Calculated properties

When GaSb in F-43m (in compression along [111], other stresses relaxed) is calculated with r²SCAN (remark: not checked against measurements; approximate; only a few wavevectors were tested), the true stress at the first instability (by a soft phonon) is 14.1 GPa and the engineering compressive strain at the first instability is 14.9 %.
We ran r²SCAN on TiAl in P4/mmm (L10 structure, in biaxial tension in (110), equal strains in the plane, free along its normal) (remark: not checked against measurements; approximate; only a few wavevectors were tested) and found that its true stress at the first instability (by a soft phonon) is 10.6 GPa and its engineering biaxial strain at the first instability is 5.2 %.
We ran PBEsol on Fe in Im-3m (in shear on (112) along [11-1], other stresses relaxed) (remark: not checked against measurements; approximate; only a few wavevectors were tested) and found that its true stress at the first instability (an elastic one) is 15.1 GPa and its engineering shear strain at the first instability is 24.2 %.